DFT results

| crystal | symmetry | method | remark | calculated band gap [eV] |
|---|---|---|---|---|
| K2Tb2ZrSe6 | C2/m | HSE | 4f levels left out | 2.15 |
| Ni₃Li₂TeO₈ | C2/m | HSE | - | 1.79 |